Calculations on Ca2Pt3InAl4 (#115) with DFT (r2SCAN) yield a mean Bader basin volume (Ca) of 13.9 Å³, a mean Bader basin volume (Pt) of 35.5 Å³, a mean Bader basin volume (In) of 25.1 Å³ and a mean Bader basin volume (Al) of 9.1 Å³.
Calculations on Na2Al2SiS6 (#9) with DFT (r2SCAN) yield a mean Bader basin volume (Na) of 10.4 Å³, a mean Bader basin volume (Al) of 5.2 Å³, a mean Bader basin volume (Si) of 5.5 Å³ and a mean Bader basin volume (S) of 35.4 Å³.
With r2SCAN+rVV10, we obtain for AgAl5Po8 (#5) a mean Bader basin volume (Ag) of 26.1 Å³, a mean Bader basin volume (Al) of 11.5 Å³ and a mean Bader basin volume (Po) of 48.9 Å³.
Calculations on Ba2AlSnTe5 (#36) with r2SCAN+rVV10 yield a mean Bader basin volume (Ba) of 28.3 Å³, a mean Bader basin volume (Al) of 9.2 Å³, a mean Bader basin volume (Sn) of 23.9 Å³ and a mean Bader basin volume (Te) of 45.5 Å³.
With DFT (r2SCAN), we obtain for TbFe2Ge2 (#139) a mean Bader basin volume (Tb) of 16.7 Å³, a mean Bader basin volume (Fe) of 13.6 Å³ and a mean Bader basin volume (Ge) of 19.8 Å³.
With DFT (r2SCAN), we obtain for LiPbGaF6 (#149) a mean Bader basin volume (Li) of 2.9 Å³, a mean Bader basin volume (Pb) of 22.1 Å³, a mean Bader basin volume (Ga) of 6.5 Å³ and a mean Bader basin volume (F) of 14.9 Å³.
With DFT (r2SCAN), we obtain for strontium hexafluorozirconate (#225) a mean Bader basin volume (Sr) of 17.9 Å³, a mean Bader basin volume (Zr) of 9.8 Å³ and a mean Bader basin volume (F) of 18.2 Å³.
Calculations on MnH2F6 (#15) with r2SCAN+U+rVV10 yield a mean Bader basin volume (Mn) of 6.4 Å³, a mean Bader basin volume (H) of 1.1 Å³ and a mean Bader basin volume (F) of 14.5 Å³.
With DFT (r2SCAN), we obtain for Zn3Rh3O8 (#166) a mean Bader basin volume (Zn) of 10.1 Å³, a mean Bader basin volume (Rh) of 11.3 Å³ and a mean Bader basin volume (O) of 11.1 Å³.
With DFT (r2SCAN), we obtain for NaAcOsO6 (#149) a mean Bader basin volume (Na) of 7.5 Å³, a mean Bader basin volume (Ac) of 23.4 Å³, a mean Bader basin volume (Os) of 8.8 Å³ and a mean Bader basin volume (O) of 15.7 Å³.
With DFT (r2SCAN), we obtain for V2Se3 (#1) a mean Bader basin volume (V) of 10.8 Å³ and a mean Bader basin volume (Se) of 27.9 Å³.
With DFT (r2SCAN), we obtain for V5Ru6As (#71) a mean Bader basin volume (V) of 9.5 Å³, a mean Bader basin volume (Ru) of 16.7 Å³ and a mean Bader basin volume (As) of 13.5 Å³.
Calculations on Ni5Al (#65) with DFT (r2SCAN) yield a mean Bader basin volume (Ni) of 12.0 Å³ and a mean Bader basin volume (Al) of 4.8 Å³.
With r2SCAN+rVV10, we obtain for ThPuBr5 (#11) a mean Bader basin volume (Th) of 23.6 Å³, a mean Bader basin volume (Pu) of 23.4 Å³ and a mean Bader basin volume (Br) of 32.3 Å³.
With r2SCAN+U, we obtain for Ba2FeV2O9 (#11) a mean Bader basin volume (Ba) of 24.0 Å³, a mean Bader basin volume (Fe) of 7.0 Å³, a mean Bader basin volume (V) of 7.5 Å³ and a mean Bader basin volume (O) of 15.5 Å³.
With DFT (r2SCAN), we obtain for Ru5InSi4 (#123) a mean Bader basin volume (Ru) of 15.7 Å³, a mean Bader basin volume (In) of 15.6 Å³ and a mean Bader basin volume (Si) of 9.5 Å³.
Calculations on GaSeI (#29) with r2SCAN+rVV10 yield a mean Bader basin volume (Ga) of 14.7 Å³, a mean Bader basin volume (Se) of 32.2 Å³ and a mean Bader basin volume (I) of 48.8 Å³.
Calculations on Mg4IrAg2 (#166) with DFT (r2SCAN) yield a mean Bader basin volume (Mg) of 6.9 Å³, a mean Bader basin volume (Ir) of 32.7 Å³ and a mean Bader basin volume (Ag) of 35.3 Å³.
With DFT (r2SCAN), we obtain for Sr3CaPd (#8) a mean Bader basin volume (Sr) of 37.9 Å³, a mean Bader basin volume (Ca) of 36.1 Å³ and a mean Bader basin volume (Pd) of 54.2 Å³.
Calculations on CaLa2In3Te6 (#12) with r2SCAN+rVV10 yield a mean Bader basin volume (Ca) of 15.2 Å³, a mean Bader basin volume (La) of 23.8 Å³, a mean Bader basin volume (In) of 27.7 Å³ and a mean Bader basin volume (Te) of 44.7 Å³.
With DFT (r2SCAN), we obtain for SrLaAu2Ge2 (#44) a mean Bader basin volume (Sr) of 18.9 Å³, a mean Bader basin volume (La) of 22.9 Å³, a mean Bader basin volume (Au) of 28.6 Å³ and a mean Bader basin volume (Ge) of 24.3 Å³.
Calculations on Y11Mg9Ni4 (Cmmm) with DFT (r2SCAN) yield a mean Bader basin volume (Y) of 21.2 Å³, a mean Bader basin volume (Mg) of 23.0 Å³ and a mean Bader basin volume (Ni) of 33.9 Å³.
Calculations on K2VSeS2 (#2) with r2SCAN+rVV10 yield a mean Bader basin volume (K) of 21.8 Å³, a mean Bader basin volume (V) of 10.6 Å³, a mean Bader basin volume (Se) of 42.3 Å³ and a mean Bader basin volume (S) of 35.5 Å³.
Calculations on ScMg3Ag (C2/m) with DFT (r2SCAN) yield a mean Bader basin volume (Sc) of 22.5 Å³, a mean Bader basin volume (Mg) of 15.1 Å³ and a mean Bader basin volume (Ag) of 38.6 Å³.
Calculations on Ru5Ir (Cm) with DFT (r2SCAN) yield a mean Bader basin volume (Ru) of 13.3 Å³ and a mean Bader basin volume (Ir) of 15.1 Å³.
With DFT (r2SCAN), we obtain for Er(SeO3)Cl (Pnma) a mean Bader basin volume (Er) of 12.9 Å³, a mean Bader basin volume (Se) of 16.3 Å³, a mean Bader basin volume (Cl) of 32.7 Å³ and a mean Bader basin volume (O) of 15.5 Å³.
With DFT (r2SCAN), we obtain for Sc3MgPt2 (#26) a mean Bader basin volume (Sc) of 11.9 Å³, a mean Bader basin volume (Mg) of 7.6 Å³ and a mean Bader basin volume (Pt) of 38.5 Å³.
With r2SCAN+rVV10, we obtain for GaBi (C2/m) a mean Bader basin volume (Ga) of 19.7 Å³ and a mean Bader basin volume (Bi) of 33.0 Å³.
Calculations on MgPdAl (#62) with DFT (r2SCAN) yield a mean Bader basin volume (Mg) of 6.1 Å³, a mean Bader basin volume (Pd) of 32.9 Å³ and a mean Bader basin volume (Al) of 10.9 Å³.
Calculations on Sc6AsS4 (Cmcm) with DFT (r2SCAN) yield a mean Bader basin volume (Sc) of 12.2 Å³, a mean Bader basin volume (As) of 32.6 Å³ and a mean Bader basin volume (S) of 24.5 Å³.
With r2SCAN+rVV10, we obtain for Pr3Au3Bi4 (#220) a mean Bader basin volume (Pr) of 21.7 Å³, a mean Bader basin volume (Au) of 26.0 Å³ and a mean Bader basin volume (Bi) of 31.7 Å³.
With DFT (r2SCAN), we obtain for CaCu2S2 (#62) a mean Bader basin volume (Ca) of 13.5 Å³, a mean Bader basin volume (Cu) of 12.7 Å³ and a mean Bader basin volume (S) of 23.0 Å³.